Crystal; Space group; Functional; Result
zirconium tungsten boride (ZrW2B4); Immm, orthorhombic; r²SCAN; ρλ product along the least favorable axis 12.2 ×10⁻¹⁶ Ω m²
intermetallic CaYGa4; P6/mmm, hexagonal; r²SCAN; "ħω_p 3.57 eV; square root of the mean-square Fermi velocity 6.66 ×10⁵ m/s; resistivity–mean free path product (ρλ) 27.0 ×10⁻¹⁶ Ω m²; plasma frequency along the direction where it is lowest 2.20 eV; ω_p,max 4.08 eV; best-axis ρλ 21.0 ×10⁻¹⁶ Ω m²"
SrGeSe2; Pmn2_1, orthorhombic; r²SCAN+SOC; "valence-band spin splitting Δ_v 83 meV; spin splitting of the conduction band 49 meV"
barium nickel tin oxide (Ba3NiSn2O9); P-3m1, trigonal; r²SCAN+U; atomic volume 13.5 Å3/atom